Simulation summary

When Er1 K1 Te2 in R-3m, rhombohedral is calculated with r2SCAN+rVV10 (remark: 4f moments left out), the net spin moment is 0.00 μ_B/atom. When C6 Ta5 V1 in C2/m, monoclinic is calculated with r2SCAN, the net spin moment is 0.00 μ_B/atom. We ran HSE06 on TlSe-type TlInSe2 and found that its net spin moment is 0.00 μ_B/atom. We ran r2SCAN on Ga1 Nb2 Ni3 in P63/mmc, hexagonal and found that its net spin moment is 0.43 μ_B/atom. When Lu12 Mn1 O28 Ta3 in C2, monoclinic is calculated with r2SCAN (remark: the magnetic order is undecided), the net spin moment is 0.05 μ_B/atom. We ran r2SCAN on O5 Ta1 V1 in Pnma, orthorhombic and found that its net spin moment is 0.00 μ_B/atom. When Cu2 Ga1 In1 O4 in P-3m1, trigonal is calculated with r2SCAN, the net spin moment is 0.00 μ_B/atom. We ran PBEsol on N1 Rh2 Zr4 in Fd-3m, cubic and found that its net spin moment is 0.00 μ_B/atom. When Nb6ReAu in Pm-3 is calculated with r2SCAN, the net spin moment is 0.00 μ_B/atom. We ran r2SCAN on Sc6ReO12 in R-3 (remark: the magnetic order is undecided) and found that its net spin moment is 0.00 μ_B/atom. We ran r2SCAN on O1 Po1 Sr2 in P4/nmm, tetragonal and found that its net spin moment is 0.00 μ_B/atom. When O7 Si2 V2 in P-1, triclinic is calculated with r2SCAN+U, the net spin moment is 0.00 μ_B/atom. When orthorhombic TmFeO3 is calculated with r2SCAN+U (remark: 4f moments left out), the net spin moment is 0.00 μ_B/atom. When Al2 O4 Pb1 in Ama2, orthorhombic is calculated with HSE06, the net spin moment is 0.00 μ_B/atom. When In16 La1 S48 Sc15 in P1, triclinic is calculated with HSE06+D3, the net spin moment is 0.00 μ_B/atom. We ran r2SCAN+rVV10 on As7 In24 Ni1 Se48 in P1, triclinic (remark: the magnetic order is undecided) and found that its net spin moment is 0.01 μ_B/atom.